Compound & Symmetry & Case & Method & Result \\
\hline
B$_{3}$Ni$_{7}$ & P6$_{3}$mc & - & DFT-r2SCAN & formation energy -0.3 eV/atom \\
CuScO$_{2}$ (dopant: Mg, doping density: 10^20.5/cm³, growth: 1100 °C at anion share 1 and Cu share 1) & - & - & HSE06 with PBEsol spin-orbit and vibrational shifts & acceptor ionization energy 0.256 eV \\
tetragonal FOY(1 0 1) surface & - & - & DFT-r2SCAN & ionization potential 6.3 eV \\
AuF$_{6}$Rb & R$\bar{3}$ & - & DFT-r2SCAN & formation energy -1.7 eV/atom \\
OV⁰ with C at a back site in 3C-SiC strained by (+1.4%, +1.4%, −0.6%) & - & - & ΔSCF r2SCAN with Berry-phase dipoles & z component of the Stark dipole -0.295 D \\
ZrSb & Cmcm & (001) surface & RPBE & RPBE adsorption energy of H -0.59 eV \\
MgNaO$_{4}$Sb & P1 & - & DFT-r2SCAN & V/N 13 Å3/atom \\
ThSbTe & P4/nmm & - & r2SCAN+rVV10 & density 8.93 g/cc; cohesive energy E$_{c}$ 5.11 eV/atom; Fermi-level density of states 0.414 per eV per atom \\
BRh$_{3}$Sn & Pm$\bar{3}$m & - & DFT-r2SCAN & density 10.47 g/cc; energy relative to competing phases 57 meV/atom; cohesive energy E$_{c}$ 5.55 eV/atom; Fermi-level density of states 0.30 per eV per atom \\
AlCaN$_{3}$Si & Cc & - & DFT-r2SCAN & V/N 12 Å3/atom \\
Ba$_{3}$Nd$_{8}$O$_{20}$PbPd$_{4}$ & I4/m & spin-paired calculation & DFT-r2SCAN & formation energy -2.8 eV/atom \\
Mg$_{3}$Sc & I$\bar{4}$3m & - & DFT-r2SCAN & formation energy 0.0 eV/atom \\